Calculated properties

Within vdW-DF, the (112̄0) face of Sr₂P (space group R3̄m) (6.7-Å-thick slab) (remark: doubtful: it includes the strain energy of another functional's geometry) is found to have a surface formation energy of 0.68 J/m². The (100) face of LaRh₂P₂ (space group I4/mmm) (8.3-Å-thick slab) was studied in r²SCAN, where its surface formation energy equals 1.42 J/m².